formula & symmetry & case & functional & remark & result \\
\hline
CoPdSi2 & #4 & - & optB88-vdW & - & density of states within about 0.2 eV of the Fermi level 0.426 states/eV per atom \\
AlZrSb2 & #38 & - & HSE06 & - & density of states within about 0.2 eV of the Fermi level 0.238 states/eV per atom; mean Fermi velocity 7.937 10⁵ m/s \\
rock-salt ZrC & Fm-3m & - & LAK & - & density of states within about 0.2 eV of the Fermi level 0.124 states/eV per atom \\
CdCa4Ba & #123 & ε_biax = -1.5% in the (001) plane & r²SCAN+D3(BJ)+SOC & - & density of states within about 0.2 eV of the Fermi level 1.147 states/eV per atom; mean in-plane stress, positive in tension -0.354 GPa \\
Ru2HfSi2 & #139 & - & TM & - & density of states within about 0.2 eV of the Fermi level 0.359 states/eV per atom \\
V2W & #227 & - & r2SCAN & - & density of states within about 0.2 eV of the Fermi level 0.505 states/eV per atom \\
Bi2Ag5Cs & #156 & - & BLYP & - & density of states within about 0.2 eV of the Fermi level 0.353 states/eV per atom \\
ZnRu4La2Si3 & #115 & - & HSE12s+SOC & - & density of states within about 0.2 eV of the Fermi level 0.332 states/eV per atom \\
MoP (molybdenum monophosphide) & #187 & +1.5% biaxial strain parallel to (0001), zero out-of-plane strain & r2SCAN & - & density of states within about 0.2 eV of the Fermi level 0.413 states/eV per atom; mean Fermi velocity 5.910 10⁵ m/s; Drude plasma energy (mean over directions) 5.301 eV; Drude plasma energy (in the basal plane) 5.031 eV; Drude plasma energy (along c) 5.804 eV; resistivity times mean free path, ρλ (mean over directions) 11.62 10⁻¹⁶ Ω m² \\
Zr4Lu & #87 & in the unit cell of ScZr4 & HSEsol & - & density of states within about 0.2 eV of the Fermi level 1.116 states/eV per atom \\
VS2 (vanadium(IV) sulfide) & #166 & - & rVV10 & not the ground state; doubtful & density of states within about 0.2 eV of the Fermi level 0.798 states/eV per atom; mean Fermi velocity 2.767 10⁵ m/s \\
Pb2Si3Ge5 & #160 & - & HSE06 & - & density of states within about 0.2 eV of the Fermi level 0.074 states/eV per atom \\
LiNi2P2 & I4/mmm & +3% biaxial strain in the (001) plane & r²SCAN+rVV10 & - & density of states within about 0.2 eV of the Fermi level 0.483 states/eV per atom \\
Zr4B2TeSe & P-6m2 & on the lattice of Zr4C2TeSe & AM05 & - & density of states within about 0.2 eV of the Fermi level 0.514 states/eV per atom \\
Sc2CH2 & #164 & - & r2SCAN & - & density of states within about 0.2 eV of the Fermi level 0.113 states/eV per atom \\
Hg2Li2PSb & #160 & in the unit cell of Li2Cd2PSb & HSE06 & - & density of states within about 0.2 eV of the Fermi level 0.034 states/eV per atom \\
AlAu3 & #166 & - & mBEEF & - & density of states within about 0.2 eV of the Fermi level 0.267 states/eV per atom \\
ZnCu2CdBa & #119 & - & LDA & - & density of states within about 0.2 eV of the Fermi level 0.479 states/eV per atom \\
Mo5Nb2Hf & #139 & - & r²SCAN+SOC & - & density of states within about 0.2 eV of the Fermi level 0.684 states/eV per atom \\
NbZrSiC & #187 & - & LDA & - & density of states within about 0.2 eV of the Fermi level 0.498 states/eV per atom \\
Y2AsTe & R-3m & on the lattice of Y2PTe & HSE06 & - & density of states within about 0.2 eV of the Fermi level 0.308 states/eV per atom; mean Fermi velocity 7.389 10⁵ m/s \\
rocksalt indium(III) phosphide & #225 & -2.25% axial strain in the [111] direction & M06-SX & - & density of states within about 0.2 eV of the Fermi level 0.355 states/eV per atom; mean Fermi velocity 8.920 10⁵ m/s; energy relative to the unstrained cell 2.732 meV/atom; uniaxial stress, positive in tension -1.591 GPa \\
BiTe (bismuth monotelluride) & #225 & - & BEEF-vdW & - & density of states within about 0.2 eV of the Fermi level 0.871 states/eV per atom; mean Fermi velocity 10.86 10⁵ m/s \\
Pt2Ta & #63 & +1.5% strain along [100], no Poisson relaxation & OFR2 & - & density of states within about 0.2 eV of the Fermi level 0.390 states/eV per atom; energy relative to the unstrained cell 5.024 meV/atom; uniaxial stress, positive in tension 6.662 GPa \\